Simulation summary

crystal; space group; functional; bulk modulus [GPa]
trigonal Ga3Al2BAs6; P3m1; LDA; 82